Computed values

Ni8Bi8SI (P4), DFT-r2SCAN optimised crystal structure
functional: PBEsol
areal ballistic conductance for transport normal to the (001) plane: 0.434 ×10¹⁵ S/m²
areal ballistic conductance for transport normal to the (100) plane: 0.145 ×10¹⁵ S/m²
areal ballistic conductance for transport normal to the (110) plane: 0.153 ×10¹⁵ S/m²
areal ballistic conductance for transport normal to the (101) plane: 0.405 ×10¹⁵ S/m²
areal ballistic conductance for transport normal to the (111) plane: 0.382 ×10¹⁵ S/m²

amorphous In-Ga oxide (In:Ga = 1:1), O atom (bonded to 1 In and 2 Ga; to 2 In and 2 Ga without the defect; 1.91 Å from the defect) at an O vacancy (charge +2; the missing O was bonded to 1 In and 2 Ga; nearest metals Ga at 2.3 Å, Ga at 2.3 Å, Ga at 2.6 Å, Ga at 2.8 Å and In at 3.1 Å)
functional: r²SCAN
remark: such values missed their lab check; a learned potential made the glass
C_Q (e²qQ/h) of ¹⁷O: 4.88 MHz
EFG asymmetry parameter η: 0.63